Task: estimate the LDA result for In<sub>3</sub>GaTe<sub>2</sub>Se<sub>2</sub>(100) (C2, no. 5) (film thickness 8.2 Å) (remark: doubtful: it includes the strain energy of another functional's geometry).
Answer: γ<sub>surf</sub> 0.2 J m⁻²